Formula & System & Method & Remark & Thermochemical threshold at 0 K [eV] \\
\hline
the gas-phase dissociative ionization e⁻ + Co(CO)2(NO)(SMe2) → Co(CO)2(NO) + Me2S⁺ + 2 e⁻ & - & B2GP-PLYP-D3(BJ)//ωB97X-D3(BJ) & not checked against measurements & 9.84 \\
gas-phase dissociative ionization e⁻ + PtCl2(PMe3) → PtCl2 + PMe3⁺ + 2 e⁻ & - & PBE0-D3(BJ)//ωB97X-D3(BJ) & not checked against measurements & 10.66 \\
gas-phase ion-pair formation e⁻ + ScH(NEtMe)2 → Sc(NEtMe)2⁺ (rearranged) + H⁻ + e⁻ & - & ωB97M-V//ωB97X-D3(BJ) & not checked against measurements & 7.28 \\
gas-phase dissociative ionization e⁻ + PdCl2(cod) → PdCl(cod)⁺ + Cl + 2 e⁻ & cod: 1,5-cyclooctadiene & B2GP-PLYP-D3(BJ)//ωB97X-D3(BJ) & not checked against measurements & 9.91 \\
gas-phase dissociative electron attachment e⁻ + Mo(NtBu)Me → MoMe⁻ + NtBu & - & CCSD(T)//ωB97X-D3(BJ) & not checked against measurements; some of this molecule's thresholds have a large triples correction & 3.84 \\
dissociative electron attachment to gas-phase BCl$_2$(NiPr$_2$) forming NiPr$_2$⁻ and BCl$_2$ & - & B2GP-PLYP-D3(BJ)//ωB97X-D3(BJ) & not checked against measurements & 4.47 \\
the gas-phase dissociative ionization e⁻ + VCl3(OSiMe3) → VCl2(OSiMe3) + Cl⁺ + 2 e⁻ & - & PBE0-D3(BJ)//ωB97X-D3(BJ) & not checked against measurements & 16.12 \\
gas-phase dissociative ionization e⁻ + V(OH)(OEt)3 → V(OEt)3⁺ + OH + 2 e⁻ & - & B2GP-PLYP-D3(BJ)//ωB97X-D3(BJ) & not checked against measurements & 10.17 \\
gas-phase ion-pair formation e⁻ + Mg(OH)(hfac) → Mg(OH)⁺ + hfac⁻ + e⁻ & hfac: hexafluoroacetylacetonato & r2SCAN-D4//ωB97X-D3(BJ) & not checked against measurements & 8.73 \\
dissociative attachment process e + BCl$_2$(NiPr$_2$) → Cl⁻ + BCl(NiPr$_2$) in the gas phase & - & PBE0-D3(BJ)//ωB97X-D3(BJ) & not checked against measurements & 1.44 \\
gas-phase ion-pair formation e⁻ + LaCp2(SiH3) → LaCp2⁺ + SiH3⁻ + e⁻ & - & r2SCAN-D4//ωB97X-D3(BJ) & not checked against measurements & 5.82 \\
the gas-phase ion-pair formation e⁻ + S(OH)(OtBu) → S(OH)⁻ + OtBu⁺ (rearranged) + e⁻ & - & r2SCAN-D4//ωB97X-D3(BJ) & not checked against measurements & 7.10 \\
gas-phase dissociative electron attachment e⁻ + WCl4(OiPr)2 → WCl3(OiPr)2 + Cl⁻ & - & PBE0-D3(BJ)//ωB97X-D3(BJ) & not checked against measurements & -0.88 \\
the gas-phase ion-pair formation e⁻ + NiCl2(NHMe2) → NiCl2⁻ + HNMe2⁺ + e⁻ & - & CCSD(T)//ωB97X-D3(BJ) & not checked against measurements & 6.82 \\
gas-phase dissociative electron attachment e⁻ + CrO2Et2 → CrO2Et⁻ (rearranged) + C2H5 & - & CCSD(T)//ωB97X-D3(BJ) & not checked against measurements; some of this molecule's thresholds have a large triples correction & 0.00 \\
gas-phase dissociative electron attachment e⁻ + SnMe3(NMe2) → SnMe3⁻ + NMe2 & - & CCSD(T)//ωB97X-D3(BJ) & not checked against measurements & 1.20 \\